According to LAK on r2SCAN geometries, SiGe (F-43m) with V on 6.25% of the Si sites (1.5×10²¹ cm⁻³) (ordered alloy, periodic array of neutral dopants, at the undoped r2SCAN lattice, no spin-orbit coupling) (remark: the same calculation in HSE06 missed its lab check) has a computed doping-induced band gap change between the host-like band edges of 0.162 eV.
At the DFT-r2SCAN level, an O atom (bonded to 2 In and 2 Zn; 3.32 Å from the defect) at interstitial H (charge +1; as a hydroxyl; nearest metals Zn at 2.5 Å, In at 2.7 Å, Zn at 2.7 Å, In at 2.8 Å and In at 3.5 Å) in amorphous oxide with a metal composition of In:Ga:Zn = 2:1:2 (remark: such values missed their lab check; a learned potential made the glass; includes a lasting rearrangement of the glass) shows a C_Q(¹⁷O) of 1.20 MHz and a η (EFG) of 0.83.